Simulation summary

In₃SbSe₂ (I4/mmm) (+2.4% uniaxial strain along [110]) was studied in PBEsol, where its electronic density of states near the Fermi level (within about 0.2 eV) equals 0.328 states/eV per atom, its strain energy equals 3.693 meV per atom and its uniaxial stress (+ tensile, − compressive) equals 1.905 GPa.

Within PBEsol, YNbN₂ (R3̄m) is found to have an atomic volume of 12.0 A^3/atom.

Ca3CdF8 (Pm-3m) was studied in PBEsol, where its atomic volume equals 13.3 A^3/atom.

Within OFR2, LaGeAl3 (I4mm) is found to have an E_f of -0.43 eV per atom.

Within HSE06, Li₂TaNbO₆ (P1) is found to have a computed bandgap energy of 5.38 eV.

CsIrTe₂ (P6₃/mmc) was studied in PBEsol (remark: doubtful), where its orientationally averaged electronic relative permittivity εr,∞ equals 13.05 and its direction-averaged n(0) equals 3.613.

Ba₂SrRuO₆ (I4/m) (-0.5% biaxial strain in the (001) plane) was studied in PBEsol (remark: not the ground state; without LO-TO splitting), where its highest phonon wavenumber at q = 0 (without LO–TO splitting) equals 733 cm-1.

Within revPBE0, PtPdSe₄ (P2₁/c) is found to have a computed smallest valence-to-conduction band gap at the same k-point of 2.234 eV.

PbHg4Te3Se2 (C2/m) was studied in r2SCAN, where its density equals 9.354 g/cc, its mean distance to the closest neighbouring atom equals 2.920 Å, its unit-cell edge length a equals 14.24 Å, its lattice constant b equals 4.318 Å, its lattice parameter c equals 10.43 Å and its lattice angle β of the conventional cell equals 120.9 degrees.

KIrS₂ (R3m) was studied in HSE06, where its computed smallest valence-to-conduction band gap at the same k-point equals 2.440 eV.

Within AFQMC, RbAgC2 (P4/mmm) is found to have an energy of cohesion of 4.363 eV per atom.

PdSnF₆ (R3̄) (+0.75% biaxial strain in the (0001) plane) was studied in PET-MAD-S 1.6 (machine-learned potential), where its strain energy equals 0.139 meV per atom and its ⟨σ∥⟩ (tension positive) equals 0.197 GPa.